- Pb$_3$Zn$_3$S$_2$Se$_4$ in P4mm: PET-OMat-S (machine-learned potential) mean atomic volume 25.1 A^3/atom
- Cd3SeTe2 in P3m1, -0.5% uniaxial strain along [1-100]: DFT-PBE mean atomic volume 34.0 A^3/atom
- Zn$_5$S$_2$SeTe$_2$ in F222: DFT (LDA) mean atomic volume 22.6 A^3/atom
- In$_3$GaSe$_3$S in P3m1: PET-OMat-S+D3(BJ) (machine-learned potential) mean atomic volume 27.2 A^3/atom